Computed values

formula  symmetry  system  method  remark  result
bare Ta(110) following oxygen adsorption, 26.1 × 10¹⁴ cm⁻² O added  -  0.92 nm² surface cell  r2SCAN+rVV10  a rebuilt layer, which a real surface needn't reach; from a provisional projection  mean Ta–Ta back-bond ICOHP before modification (intact bonds, lifted surface Ta bonded to 5 added O) -2.39 eV; ⟨ICOHP⟩ of intact backbonds to Ta after modification (lifted surface Ta bound to 5 added O) -0.23 eV
zircon-type HfSiO4  -  pair made of titanium substituting for hafnium and silicon on the hafnium site, charge +1, spin 1/2, about C1 symmetry, nucleus: Ti with 7 O at 1.88 to 2.17 Å, part of the defect, 5.41 Å from the atom with the most spin  PBEsol on HSE06 geometries  not checked against measurements  e²qQ/h of ⁴⁷Ti 20.9 MHz
GaAs  -  pair made of a gallium vacancy and beryllium substituting for gallium, M_tot = 3 μ_B at q = -1, M_tot = 2 μ_B at q = -2, metastable state at q = -1  r2SCAN + one-dimensional multiphonon theory with HSE06 coupling  the spin is unsure; the pair isn't bound at some charges; from an extrapolated curve; other routes probably dominate; such values missed their lab check badly, and real capture can be far faster  σ_n (direct multiphonon, 300 K, q = -1) 2.6e-24 cm²
periodic bulk crystal of ScF3  Pm-3m  etch reaction ScF3(s) + 2 N2H4(g) → ScF3(N2H4)2(g)  HSE06-D3(BJ)//r2SCAN+rVV10  only r2SCAN+rVV10 has a lab check's verdict  overall reaction energy, normalized per atom removed 1.09 eV
a-In–Ga–Zn–O with cation ratio In:Ga:Zn = 1:4:1  -  O atom (bonded to 1 In and 3 Ga; 2.68 Å from the defect) at an O vacancy (charge 0; the missing O was bonded to 2 Ga; nearest metals Ga at 1.7 Å, Ga at 1.7 Å, Zn at 2.7 Å, Ga at 2.9 Å and Zn at 3.1 Å)  DFT-r2SCAN  such values missed their lab check; a learned potential made the glass  ¹⁷O C_Q 3.67 MHz; EFG asymmetry parameter η 0.84
Mg interstitial in a-NbN  -  initial guess: largest voids, structure relaxed, mean across sites  DFT-r2SCAN  this method missed its lab check; a learned potential made the glass; an estimate, as the glass settled further at some sites; the glass settled further at some sites; single hops understate the barrier to diffusion  dissolution energy at the saddle point of the lowest-barrier hop, relative to bulk Mg 1.60 eV
non-crystalline Y2O3  -  one H2 molecule, at one cell's bottleneck, in a ring of 3 Y and 3 O atoms, centred 1.68 Å from the nearest atom of the undisturbed glass, closest contact H to O 1.62 Å  PBE0-D3(BJ) on r2SCAN+rVV10 geometries  not checked against measurements; a learned potential made the glass; bonds of the glass change; for the intact gas, which may also react with the glass; counted from a lower form of the glass; a lower path may be missing  energy barrier for permeation from the gas phase to the highest saddle point on the most favourable path through the glass 1.71 eV; bottleneck energy of the easiest diffusion path through the glass, relative to the most stable site 1.78 eV
amorphous In-Ga oxide (In:Ga = 2:1)  -  In atom (bonded to 6 O at 2.09 to 2.28 Å), defect-free, quenched sample 3  DFT-r2SCAN  such values missed their lab check, which had only other elements; a learned potential made the glass  ¹¹⁵In nuclear quadrupole coupling constant (C_Q) 131 MHz; EFG asymmetry parameter η 0.71